compound; symmetry; theory; enthalpy of formation [eV per atom]
Ga2NP; P-6m2; r2SCAN+D3(BJ); 0.36